First-principles data

Formula; Space group; Theory; Result
Na₃La₃PaS₈; R3̄m; r2SCAN+rVV10; "ab-plane effective electron mass 1.3 m₀; electron effective mass along the c axis 1.0 m₀"
Ca4IrSb; C2/c; DFT-r2SCAN; calculated density 4.38 g/cm^3
Ba2La2Sb2O; I4/mmm; r2SCAN+rVV10; "ratio of absorption cross-section to particle volume for a small sphere suspended in water at wavelengths of 400 to 700 nm 12 μm²/μm³; ratio of absorption cross-section to particle volume for a small sphere suspended in water at wavelengths of 700 to 1350 nm 9.1 μm²/μm³"
CaIrP; Pmc2₁; DFT-r2SCAN; "imaginary dielectric function ε_2 (interband only) at 3 eV 11; imaginary dielectric function ε_2 (interband only) at 5 eV 6.0"
ScMgIn; P6₃/mmc; DFT-r2SCAN; "V_zz(Sc) -1.28 ×10²¹ V/m²; η of the EFG at Sc 0.00; magnitude of the Sc quadrupole coupling constant 6.79 MHz; position of the highest-frequency peak in the scandium NQR spectrum 1.46 MHz; V_zz(Mg) -0.05 ×10²¹ V/m²; η of the EFG at Mg 0.00"
AgRh2F11; I4/mcm; DFT-r2SCAN; "site-projected magnetic moment of Ag 0.17 μ_B; site-projected magnetic moment of Rh 0.92 μ_B"
BaLaNpO₆; P3̄1c; DFT-r2SCAN; "magnitude of the La quadrupole coupling constant 94.5 MHz; position of the highest-frequency peak in the lanthanum NQR spectrum 20.3 MHz; V_zz(Np) 32.6 ×10²¹ V/m²; η of the EFG at Np 0.00; V_zz(O) 2.84 ×10²¹ V/m²; η of the EFG at O 0.29"
La4PdAl12; Im-3m; DFT-r2SCAN; "imaginary dielectric function ε_2 (interband only) at 0.5 eV 75; imaginary dielectric function ε_2 (interband only) at 0.75 eV 52; imaginary dielectric function ε_2 (interband only) at 1 eV 46; imaginary dielectric function ε_2 (interband only) at 1.25 eV 34; imaginary dielectric function ε_2 (interband only) at 1.5 eV 31; imaginary dielectric function ε_2 (interband only) at 2 eV 27"
Sr₂MgAu₂; C2/m; DFT-r2SCAN; density of states at the Fermi energy 0.51 per eV per atom
Rb₄PbBr₆; R3̄c; r2SCAN+rVV10; effective mass of electrons 3.00 m₀
Be₃(PO₄)₂·2H₂O; C2/c; DFT-r2SCAN; "Pugh's ductility index (B/G) 1.38; longitudinal sound velocity 6.76 km s⁻¹; shear-wave speed c_s 4.10 km s⁻¹; mean sound velocity v_m 4.53 km s⁻¹; Debye temperature (Θ_D) 646 K; minimal lattice thermal conductivity (k_min) 1.9 W/m-K"
C₂₀H₁₅NO₃; P1̄; DFT-HSE06; "calculated E_g^dir 2.80 eV; calculated band-gap energy (incl. SOC) 2.74 eV"
RbKAuSb; Ama2; r2SCAN+rVV10; "hole effective mass along [010] 1.6 m₀; hole mass along the a-axis 1.8 m₀; c-axis hole effective mass 3.3 m₀"
In₃SbS₆; P2₁/m; r2SCAN+rVV10; V/N 23.0 A^3/atom
IrVTe₄; Pmn2₁; r2SCAN+rVV10; V spin moment magnitude (with SOC) 1.43 μ_B
Ba₂IrZn₂; C2/m; DFT-r2SCAN; "orbital-resolved DOS at E_F for Ba 5d (eV⁻¹ per Ba atom) 0.66; orbital-resolved DOS at E_F for Ir 5d (eV⁻¹ per Ir atom) 0.35; orbital-resolved DOS at E_F for Zn 3d (eV⁻¹ per Zn atom) 0.007"